Computed values

## one H2O molecule on free-standing graphene with a four-atom hole (one C and its three neighbours), permeation TS
r2SCAN+rVV10 results
guest harmonic frequency ω (7th highest mode, fixed sheet): 401 1/cm
guest harmonic frequency ω (8th highest mode, fixed sheet): 213 1/cm
imaginary vibrational frequency along the pathway with the membrane atoms frozen: 250 1/cm

## isolated H2 molecule on an unsupported 1H-MoS2 monolayer containing a vacancy of one Mo together with all six of its S neighbours, permeation TS
r2SCAN+rVV10 results
remark: the gas bonds to the opening on its way, and may stay there; the molecule splits and forms again on the way; the molecule can also react with the sheet
highest harmonic wavenumber of the guest with the sheet frozen: 4105 1/cm
ω_harm of the guest (2nd highest mode, fixed sheet): 500 1/cm
harmonic wavenumber ν̃ of the 3rd highest guest mode (rigid sheet): 437 1/cm
guest harmonic frequency ω (4th highest mode, fixed sheet): 211 1/cm
imaginary vibrational frequency along the pathway with the membrane atoms frozen: 359 1/cm